r²SCAN gives a Ge dangling bond (backed by two Si and one Ge) with added OH near the interface of SiO2 on relaxed Si0.5Ge0.5(001) (within Si0.5Ge0.5, 0.5 Å from interface no. 2) (remark: one site in one model; shallow levels aren't counted; a lower structure may be missing) a stable charge state across the Si0.5Ge0.5 band gap of 0.00 e. HISS predicts that Ge on Si's site near the interface of pseudomorphic Si0.5Ge0.5 on Si(001) (3.4 Å into Si from interface 1, 4-fold Si-coordinated site) (remark: one site in one model; shallow levels aren't counted) has a stable charge state across the Si0.5Ge0.5 band gap of 0.00 e.